We ran PBEsol on HSE06 bands + spin-orbit coupling on holes in the valence band of beta-BeO (remark: The power factor isn't converged with the carriers' mesh of wavevectors) and found that its μ_drift (∥ a, 300 K) is 110 cm²/(V s) and its carrier drift mobility in the c direction at room temperature is 52 cm²/(V s).

When electrons in zinc-blende CdS [F-43m] is calculated with PBEsol on HSE06 bands, the 300 K drift mobility is 470 cm²/(V s), the weighted mobility μ_w at room temperature is 33 cm²/(V s), the carrier diffusion coefficient at room temperature is 12 cm²/s, the momentum relaxation time at room temperature is 48 fs, the percent of resistivity from LA and TA phonons (rounded to the nearest 5%) is 0.00 and the 300 K effective mass for conductivity calculations is 0.18 m_e.

We ran PBEsol on HSE06 bands on electron carriers in t-ZrO₂ and found that its 300 K drift mobility is 34 cm²/(V s), its weighted mobility μ_w at room temperature is 31 cm²/(V s), its carrier diffusion coefficient at room temperature is 0.88 cm²/s, its momentum relaxation time at room temperature is 16 fs, its percent of resistivity from LA and TA phonons (rounded to the nearest 5%) is 5 and its 300 K effective mass for conductivity calculations is 0.86 m_e.

We ran PBEsol on HSE06 bands on electron carriers in Cu₂O [Pn-3m] and found that its 300 K drift mobility is 310 cm²/(V s), its weighted mobility μ_w at room temperature is 250 cm²/(V s), its carrier diffusion coefficient at room temperature is 8.0 cm²/s, its momentum relaxation time at room temperature is 150 fs, its percent of resistivity from LA and TA phonons (rounded to the nearest 5%) is 15 and its 300 K effective mass for conductivity calculations is 0.88 m_e.

We ran PBEsol on HSE06 bands + spin-orbit coupling on holes in the valence band of rock-salt YN [Fm-3m] and found that its 300 K drift mobility is 190 cm²/(V s), its weighted mobility μ_w at room temperature is 160 cm²/(V s), its carrier diffusion coefficient at room temperature is 4.9 cm²/s, its momentum relaxation time at room temperature is 62 fs, its percent of resistivity from LA and TA phonons (rounded to the nearest 5%) is 5 and its 300 K effective mass for conductivity calculations is 0.58 m_e.

We ran PBEsol on HSE06 bands on electron carriers in InS [Pnnm] and found that its μ_drift (∥ a, 300 K) is 56 cm²/(V s), its b-axis drift mobility (300 K) is 160 cm²/(V s) and its carrier drift mobility in the c direction at room temperature is 89 cm²/(V s).

When electron carriers in orthorhombic YF₃ is calculated with PBEsol on HSE06 bands (remark: Along at least one direction, the mobility isn't converged; At their thermal speed the carriers would travel less than 0.5 nm between collisions, so transport in bands, which the calculation assumes, doesn't hold), the 300 K drift mobility is 1.4 cm²/(V s), the weighted mobility μ_w at room temperature is 27 cm²/(V s), the carrier diffusion coefficient at room temperature is 0.036 cm²/s, the momentum relaxation time at room temperature is 2.4 fs, the 300 K effective mass for conductivity calculations is 3.0 m_e and the DOS effective mass including valley degeneracy at room temperature is 7.2 m_e.

When electron carriers in beta-TeO₃ is calculated with PBEsol on HSE06 bands, the 300 K drift mobility is 92 cm²/(V s), the weighted mobility μ_w at room temperature is 35 cm²/(V s), the carrier diffusion coefficient at room temperature is 2.4 cm²/s, the momentum relaxation time at room temperature is 28 fs, the percent of resistivity from LA and TA phonons (rounded to the nearest 5%) is 0.00 and the 300 K effective mass for conductivity calculations is 0.53 m_e.